First-principles data

formula, space group, case, functional, result
Cu2CdSnTe4, I-42m, +1.5% uniaxial strain along [100], LDA, "energy relative to the unstrained cell 0.679 meV/atom; uniaxial stress, positive in tension 0.556 GPa"
ZnMoO4, #14, "(001) biaxial strain, ε = -1.5%", GGA-PBEsol, "energy relative to the unstrained cell 0.654 meV/atom; mean in-plane stress, positive in tension -0.228 GPa"
Ga3NAs2, #119, "(001) biaxial strain, ε = +1.5%", LDA, "energy relative to the unstrained cell 3.718 meV/atom; mean in-plane stress, positive in tension 2.187 GPa"
3R graphite (C), -, applied [1-100]–[11-20] shear of +1.12%, rVV10, energy relative to the unstrained cell 1.504 meV/atom; shear stress 4.825 GPa